Calculated properties

NbMoCoAl9 (space group No. 149); DFT-HSE06; density of electronic states g(E) within roughly 0.4 eV on either side of the Fermi level: 0.393 states/eV per atom